Calculations on trigonal Ge$_{4}$O$_{9}$Sr [P321] with r²SCAN with the gap of HSE06, with independent particles yield a largest principal static electronic refractive index n(0) of 1.76 and a Wemple–DiDomenico oscillator energy of 11.4 eV.

With r²SCAN+rVV10, we obtain for BiSb3S6 [Pmn21] a mass density of 5.15 g/cm³, a formation energy ΔE$_{cp}$ relative to the most competing phases of 5 meV atom⁻¹ and a cohesive energy of 3.29 eV atom⁻¹.

Calculations on the (100) surface of CaO3 [Aea2] with r²SCAN yield a valence band maximum below the vacuum level of 4.89 eV.

With r²SCAN, for the best-conducting or the mean polarisation, we obtain for tetragonal calcium lanthanum telluride Ca$_{4}$LaTe$_{5}$ [I4/mmm] a ħω at interband Im ε = 1 (best-conducting or mean polarization) of 1.32 eV and a lowest plasmon energy for the most conductive or the average polarisation of 0.97 eV.